Calculations on the (100) surface of Ta2MnZn2O8 (space group C2/c) with r²SCAN+U yield an E_vac − E_VBM of 5.01 eV. Calculations on the (211) surface of Zr3Ge2 (space group P4/mbm) with the study of adsorption in HSE06+D4 (starting from r²SCAN's structures) yield an O adsorption energy (HSE06+D4) of -3.29 eV. With r²SCAN, we obtain for InMg2AgTe4 (space group I-42m) an ε_∞ (r2SCAN) of 6.67. Calculations on ZnAg2SiTe4 (space group I-4) with HSE06 yield a theoretical direct gap E_g^dir of 1.56 eV, a theoretical energy gap including spin-orbit interaction of 1.34 eV, a D_calc of 5.65 g/cc and a formation energy with respect to competing phases of -17 meV atom⁻¹.